{"compound": "Mo(110) with adsorbed TiF4 and no other surface species or termination layer", "system": "0.89 intact molecules per nm²", "method": "rev-vdW-DF2", "shortest Ti-Mo bond length between adsorbate and surface [Å]": 2.65}